Simulation summary

When Sc6Mg6ReAu11Sn12 in Pm is calculated with DFT (r2SCAN), the energy above competing phases is 66 meV/atom, the cohesive energy is 3.87 eV/atom and the states at Fermi level is 0.47 per eV per atom.
We ran DFT (r2SCAN) on Zr2FeAl3 in P63/mmc and found that its energy above competing phases is 0 meV/atom.
We ran r2SCAN+rVV10 on NaTa7Ge7Sb7 in P4/nmm (remark: with spin-orbit coupling) and found that its energy above competing phases is 41 meV/atom.
We ran DFT (PBEsol) on Zr15WO9N16 in R3 and found that its energy above competing phases is 52 meV/atom.
We ran DFT (r2SCAN) on La4Gd12Al16O47 in Pm and found that its energy above competing phases is 26 meV/atom and its cohesive energy is 6.77 eV/atom.
When NaMn3Ir2As in P4/nmm is calculated with DFT (r2SCAN) (remark: with spin-orbit coupling), the energy above competing phases is 41 meV/atom.
We ran DFT (r2SCAN) on Ba10(O2)(PO4)6 in P-1 and found that its energy above competing phases is 13 meV/atom.
When SrCaCoAlO5 in P212121 is calculated with DFT (r2SCAN), the energy above competing phases is 52 meV/atom.
We ran r2SCAN+rVV10 on NH4Cd2F5 in P21/m and found that its energy above competing phases is 25 meV/atom.
When LiMg2Hf2TaN6 in Fddd is calculated with DFT (r2SCAN), the energy above competing phases is 12 meV/atom.
We ran r2SCAN+U on ZnMo2O4 in C2/c and found that its energy above competing phases is 105 meV/atom.
We ran DFT (r2SCAN) on RbCuGaAlS4 in C2/c and found that its energy above competing phases is 2 meV/atom.